- TiCoCu$_2$ (P4mm, no. 99): PET-OMat-S (machine-learned potential) formation energy -0.12 eV/atom
- KO3Br (R3m): LAK formation energy -0.80 eV/atom; vs lab value: formation enthalpy -360.2 kJ/mol (298 K)
- HfWSi (P3m1): GGA-PBE formation energy 0.05 eV/atom
- YRh3Al (Pm-3m): PET-OMAD-S (machine-learned potential) formation energy -0.29 eV/atom
- NbVB (P3m1): PET-OMAD-S (machine-learned potential) formation energy -0.22 eV/atom
- NbTiMo$_2$ (Fm-3m, no. 225): GGA-PBEsol formation energy -0.10 eV/atom
- WRu$_2$Ag (Fm-3m, no. 225): r2SCAN+SOC formation energy 0.36 eV/atom
- LaY$_3$S$_4$ (Pm-3m, no. 221): PET-OMAD-S (machine-learned potential) formation energy -2.10 eV/atom